DFT results

## a-InGaZnO4 (cooling rate 3 K/ps), O atom (bonded to 2 In and 1 Ga; 3.00 Å from the defect) at an O vacancy holding one H (charge +1; as H on metal; the missing O was bonded to 1 In and 2 Ga; nearest metals Ga at 1.5 Å, Ga at 2.0 Å, In at 2.5 Å, In at 3.2 Å and Ga at 3.6 Å)
r²SCAN results
remark: such values missed their lab check; a learned potential made the glass; includes a lasting rearrangement of the glass
quadrupole coupling C_Q of ¹⁷O: 5.24 MHz
field-gradient asymmetry η: 0.14